α-AlF3(01-12), five-coordinated site, reaction AlCl* + F* + SiCl4(g) → AlCl2* + SiFCl3(g) at a top Al atom (originally bonded to 5 F), surface unit cell of 1.92 nm²
functional: rev-vdW-DF2//r²SCAN+rVV10
remark: not checked against measurements; a state may be metastable
ligand uptake energy (negative = exothermic): 0.06 eV

amorphous Al2O3 film surface carrying 7.2 fluorine atoms per nm², reaction Al* + F* + Zn(C2H5)2(g) → Al(C2H5)* + ZnF(C2H5)(g) at a top Al atom (originally bonded to 2 O and 2 F), surface unit cell of 1.11 nm²
functional: RPBE//r²SCAN+rVV10
remark: not checked against measurements; one patch of a glass that a learned potential made; the surface is metastable, as it has a lower form
ligand uptake energy (negative = exothermic): 0.78 eV